- Ag₂HgI₄ [I-4, tetragonal]: DFT-PBE D_calc 5.47 g/cm3, energy relative to the most stable decomposition products -6 meV per atom, atomization energy per atom 1.79 eV/atom [experiment: density 6.08 g/cm³ (powder)]
- CsCl-type YCd: DFT-r2SCAN line resistivity at 8 nm linewidth and 300 K (square cross-section, r2SCAN) 40.4 μΩ·cm
- Rb₂Ga₂As₂O₇ [P-3m1, trigonal]: DFT-HSE06 mean atomic volume 18.5 A^3/atom
- rhombohedral Ba₂BiSbO₆: DFT-HSE06 calculated minimum direct band gap 3.98 eV
- Bi2O2S [Pnnm]: r2SCAN+rVV10 CBM effective mass 0.22 mₑ
- CaPtP [I41md]: DFT-r2SCAN net magnetization 0.00 μ_B/atom
- SrBrCl [P4/nmm]: DFT-HSE06 calculated band gap 5.62 eV
- CsSnBrCl₂ [P2₁/c, monoclinic]: r2SCAN+rVV10 formation energy per atom -1.60 eV/atom
- KSbBr₄ [C2/c, monoclinic]: r2SCAN+rVV10 formation energy per atom -1.11 eV/atom
- Cs₂MnVBr₆ [Fm-3m, cubic]: DFT-HSE06 calculated band gap 3.08 eV
- rock-salt TiN [Fm-3m]: DFT-PBEsol square-wire resistivity ρ (w = 8 nm, T = 300 K) 18.4 μΩ·cm, phonon-limited resistivity–density product at 300 K 75.1 μΩ cm g/cm³
- Sr₅Hg₂Si [I4/mcm, tetragonal]: DFT-r2SCAN D_calc 5.08 g/cm3, atomization energy per atom 2.23 eV/atom, total DOS at the Fermi energy 0.627 per eV per atom